DFT results

compound; symmetry; case; method; remark; result
trigonal Zr2NbCN2; P-3m1; -; DFT-r2SCAN; -; density of states within about 0.4 eV of the Fermi level 0.313 states/eV per atom
wolframite-type magnesium molybdate; P2/c; substitutional Ga impurity at the Mg site, 1 out of 4; MS-B86bl; doubtful: it includes the strain energy of another functional's geometry; substitution energy 3.2 eV